DFT results

formula	space group	case	theory	remark	result
reaction Cu(P(CH3)3)(acac)* → Cu(acac)* + P(CH3)3* on Al-terminated θ-CuAl2(001) precovered with 16.4 H per nm²	-	1.83 nm² cell, acac: acetylacetonate	harmonic transition-state theory on optB88-vdW//rev-vdW-DF2	the same calculation in rev-vdW-DF2 missed its lab check on clean surfaces' barriers; the surface itself rearranges; a bond is so stretched that an adsorbate may be little more than its pieces; the layer rearranges into a higher form than its reference, and a lower one may exist; an adsorbed state may be short-lived; it may split as it lands; the saddle has no imaginary mode on a rigid slab; may include a further rebuilding of the surface; may be too fast, as any rise to the separated fragments isn't counted	log10 of the forward rate coefficient in s⁻¹ at 200 °C 3.5; log10 of the forward rate coefficient in s⁻¹ at 300 °C 5.0; log10 of the forward rate coefficient in s⁻¹ at 400 °C 6.1
a-HfAl₂O₅	-	one Ar atom, at one cell's bottleneck, centred 1.09 Å from the nearest atom of the undisturbed glass, closest contact Ar to O 2.43 Å	PBE0-D3(BJ) on r2SCAN+rVV10 geometries	not checked against measurements; a learned potential made the glass; bonds of the glass change; one of the path's saddles is unconfirmed, so the barrier may be too low	overall permeation barrier along the optimal minimum-energy path (MEP) through the glass, referenced to the isolated gas species 5.38 eV; E_a for diffusion (highest transition state on the easiest route through the glass vs. the most stable site) 3.58 eV
(10-10) face of α-quartz SiO₂ carrying 7.6 vicinal silanol groups per nm²	-	etch step (*O)SiF3 + H2O(g) → *OH + SiF3(OH)(g) (H2O breaking the last Si-O back bond; once the site has reacted with 2 HF), 1.31 nm² cell	HSE06-D3(BJ)//r2SCAN+rVV10	-	calculated thin-slab bandgap (before the etch step, surface states included) 7.29 eV; E_HOMO − E_vac of the slab before reaction -9.28 eV; vacuum-aligned LUMO level of the starting slab -2.00 eV; calculated E_gap (thin slab, incl. surface states, TS) 7.17 eV; calculated thin-slab band gap including surface states after the reaction step and removal of any gaseous product 7.42 eV; highest occupied orbital energy ε_HOMO of the slab relative to E_vac (post-step, any volatile product removed) -9.48 eV
NiSi	Pnma	Al-C pair (Al on Si's site and C off-centre on a vacant Ni site), MnP type structure, 96-site supercell, 2.17 Å apart, on lattice sites 2.36 Å apart, sharing 2 host neighbours, C beside 3 Si and 1 Ni	r2SCAN meta-GGA	not checked against measurements; may include binding to the vacancy beside C; the interaction reaches far, so further shells and periodic images may matter	E_bind (> 0 attractive, < 0 repulsive) 0.290 eV
Pca2_1 Hf₀.₅Zr₀.₅O₂ (100) slab in vacuum (6 cation layers)	-	polar axis c, Hf and Zr in alternate planes, 1×2 cell, bare, doped with 1 Ta for Hf and 1 N for O per 51 Å² cell, dopants in the middle layers	r2SCAN+rVV10	not checked against measurements; the doped film is only metastable; the k-mesh can miss a band edge	IE on the side of the slab with the higher vacuum level before doping 7.58 eV; IE at the face with the lower vacuum level in the undoped film 7.48 eV; χ at the face whose vacuum level was higher before doping 3.65 eV; EA on the side with the lower vacuum level before dopant incorporation 3.56 eV; calculated VBM–CBM gap (counting any surface states) 3.92 eV
N₂ adsorbed on the (111) face of iridium with an existing adlayer of 3.1 acac/nm²	-	1.61 nm² cell, acac: acetylacetonate	rev-vdW-DF2	the layer rearranges into a lower form than its reference; the layer has a lower arrangement that the search missed; the search may have missed a lower arrangement of the layer	net Bader charge of the adsorbate -0.30 e; adsorption-induced work function change 0.04 eV; top harmonic vibrational frequency of the adsorbed species 2066 cm-1
interstitial H in amorphous In2O3 (in cells of 150 atoms)	-	charge +1, as a hydroxyl whose O is bonded to In at 2.18 Å, In at 2.23 Å, In at 2.27 Å, with the next O 1.59 Å from H	r2SCAN meta-GGA	a learned potential made the glass; this method's wavenumbers just missed their lab check	harmonic vibrational frequency of the O-H stretch 2866 cm-1; length of the O–H bond 1.008 Å; Q_B(H) 0.62 e
formation of SiF(OH)₃ and GeH₄ from H₂O and SiF(OH)₂(GeH₃) in aqueous solution	-	undissociated molecules at 1 mol/L in pure water, no explicit solvent	PBE0-D3(BJ)/SMD//B3LYP-D4	checked against only a few measurements	Gibbs free energy change for the reaction at 25 °C -95.3 kJ/mol
bare GaSb(110)	-	etch step (*F)2GaF2 → the surface without it + GaF3(g) (GaF3 leaving; once the site has reacted with 3 F2), 1.58 nm² cell	r2SCAN+rVV10	other bonds change too	ZPVE correction to the reaction energy to the isolated products -0.03 eV
tetragonal zirconium oxide	-	La_Zr	HSE06 hybrid DFT	less sure for a partly filled d or f shell; the host's gap may be too narrow; not checked against measurements	(+1/-1) level relative to the valence band maximum 1.48 eV; (+1/-1) level's depth below the conduction band minimum 4.23 eV
substitutional hydrogen on an oxygen site, H_O, in amorphous indium gallium magnesium oxide (In:Ga:Mg = 1:1:1)	-	charge -1, with H bonded to Ga at 1.57 Å, and 2.74 Å from the nearest O	r2SCAN meta-GGA	a learned potential made the glass; this method's wavenumbers just missed their lab check	highest harmonic wavenumber of H 1851 cm-1; Q_B(H) -0.43 e
Nb	Im-3m	in shear on (110) along [1-10], other stresses relaxed	r2SCAN meta-GGA	-	Nb–Nb distance for the most elongated Nb–Nb neighbor pair under 0% shear strain 3.303 Å; Nb–Nb distance for the most elongated Nb–Nb neighbor pair under 1.4% shear strain 3.326 Å; Nb–Nb distance for the most elongated Nb–Nb neighbor pair under 3.5% shear strain 3.359 Å
the reaction SiH3Cl* → SiH3* + Cl* on Co/Si-terminated CoSi(100) precovered with 3.2 Me-amd per nm²	-	1.56 nm² cell, Me-amd: N,N'-dimethylacetamidinate	rev-vdW-DF2	this method missed its lab check on clean surfaces' barriers; the layer has a lower arrangement that the search missed; the clean surface's cell may differ in width	coverage-induced shift of the transition-state energy from its clean-surface value, both relative to the gas phase 1.24 eV
amorphous indium gallium zinc oxide with an atomic ratio of In:Ga:Zn = 1:4:1	-	O atom (neighbours Ga at 1.84 Å (which has 4 O), Zn at 1.99 Å (4 O), In at 2.11 Å (6 O); 2.58 Å from the defect) at an O vacancy (charge 0; the missing O was bonded to 2 Ga and 1 Zn; nearest metals Ga at 1.5 Å, Ga at 1.6 Å, Zn at 2.2 Å, Zn at 3.6 Å and Zn at 3.6 Å), 1 eV broadening, energy scale calibrated to ZnO's measured peak	LAK with a full core hole on r2SCAN geometries	not checked against measurements; a learned potential made the glass	cross section at the 1st of 4 maxima in the O K-edge NEXAFS spectrum 1.08 Mb; maximum cross-section σ_max of O K-edge absorption peak 2 of 4 0.87 Mb; O K-edge XAS peak height (absolute cross section, 3rd of 4 peaks) 0.54 Mb; σ_abs at the 4th of 4 O K-edge maxima 0.41 Mb
a-In-Zn-O (cation ratio In:Zn = 2:1)	-	O atom (bonded to 4 In; 3.53 Å from the defect) at an O vacancy (charge +2; the missing O was bonded to 2 In and 2 Zn; nearest metals Zn at 2.0 Å, In at 2.2 Å, Zn at 2.3 Å, In at 2.4 Å and In at 3.6 Å)	HSE06 on r2SCAN geometries	such values missed their lab check; a learned potential made the glass; includes a lasting rearrangement of the glass	oxygen-17 quadrupolar coupling C_Q 1.96 MHz
α-aluminium oxide	R-3c, no. 167	Coᵢ, charge 0, spin 1/2, about C1 symmetry, nucleus: Al with 6 O at 1.89 to 1.95 Å, 2.31 Å from the atom with the most spin	r2SCAN on HSE06 geometries	this charge is never the stable one; the isotropic part lacks core polarization	a_iso(²⁷Al) -13.0 MHz; ²⁷Al dipolar hyperfine coupling b (A_∥ = a_iso + 2b) 1.24 MHz
3C-carborundum	-	Ga_Si, 3C polytype, charge 0, spin 1/2, about C3v symmetry, nucleus: C with 3 Si at 1.85 to 1.87 Å and 1 Ga at 1.98 Å, 3.29 Å from the atom with the most spin, mean of 3 alike	HSE06 hybrid DFT	-	isotropic ¹³C hyperfine coupling constant 2.75 MHz; anisotropic ¹³C HFC A_aniso (A∥ = A_iso + 2A_aniso) 5.57 MHz; Voronoi spin population of the atom 0.050 electrons; integrated s spin density inside the atomic PAW sphere 0.001 electrons; PAW-sphere p spin population of the atom 0.030 electrons
cubic yttrium(III) oxide	-	Ge_Y–V_O, charge 0, spin 1/2, on the Y site with 6 O at a mean 2.28 Å, about C1 symmetry	HSE06 hybrid DFT	this charge is never the stable one	N↑ − N↓ summed over all Ge atoms 0.39 electrons; N↑ − N↓ summed over all O atoms 0.29 electrons; N↑ − N↓ summed over all Y atoms 0.32 electrons
Ge(100)-(2×1), with one H on each dimer atom	-	reaction Ge-H* + Si2Cl6 → Ge-Cl* + SiH(SiCl3)Cl2 (ligand's swap with surface hydrogen; SiCl3 = trichlorosilyl), 1.28 nm² cell	transition-state theory on rev-vdW-DF2//r2SCAN+rVV10	not checked against measurements	log10 k (s⁻¹) for barrier crossing from the adsorbed state, 300 °C 2.6; log10 k (s⁻¹) for barrier crossing from the adsorbed state, 400 °C 4.1
hexafluoroacetylacetone (enol) adsorbed on bare monoclinic HfO2(001)	-	coverage 0.95 per nm², intact	RPBE-D3//r2SCAN+rVV10	not checked against measurements; the surface is metastable, as it has a lower form; at best metastable, as a reacted form is lower in r2SCAN+rVV10; a bond of the surface opens	adsorption energy E_ads (negative = exothermic) -1.91 eV
hexagonal lanthanum(III) oxide	P-3m1, no. 164	C_O, net spin 0 μB at charge +4 and 1 μB at charge +3, in a metastable form at charge +3	HISS	it has rearranged away from the named sites; one charge is never the lowest (negative U); the host also self-traps holes; such values missed their lab check	spectral width of the emission at T = 0 K (h⁺ capture, initial q = +3) 0.60 eV
gas-phase abstraction Sc(Me-amd)Cp2 + CH3 → Sc(CH3NC(CH2)NCH3)Cp2 + CH4	-	Me-amd: N,N'-dimethylacetamidinate	ωB97M-V//ωB97X-D3(BJ)	-	Eckart tunneling correction factor for the highest transition state at 100 °C 9.5; Eckart tunneling correction factor for the highest transition state at 200 °C 3.7; Eckart tunneling correction factor for the highest transition state at 300 °C 2.4; Eckart tunneling correction factor for the highest transition state at 400 °C 1.9
acid hydrolysis of the Ge-Ge bond of GeH(GeH₃)(OH)-GeH₃ with H₃O⁺ in aqueous solution (germanium cluster model)	-	3 further explicit waters, etchant at 1 mol/L, direct path with no adduct	ωB97M-V/C-PCM//B3LYP-D4	this method missed its lab check; the change with temperature is unreliable; probably too high, as the hydronium must stay beside the bond; ωB97M-V's barriers for Ge and SiGe are far above those from measured etch rates	log₁₀(k_TST/s⁻¹) per bond (80 °C, [etchant] = 1 M) -16.5; log₁₀(k_TST/s⁻¹) per bond (160 °C, [etchant] = 1 M) -12.9
ZnO (zinc monoxide)	-	Al_Zn–Cu_Zn, charge 0, C1 symmetry, local vibrational mode: the highest of 7, mainly a stretch of O-Al	r2SCAN meta-GGA	its lab check passed, but had no case like this; the structure may be metastable in r2SCAN	harmonic wavenumber shift Δν for ¹⁸O-for-¹⁶O substitution at one oxygen atom 1.75 Å from the defect's aluminum -24.6 cm-1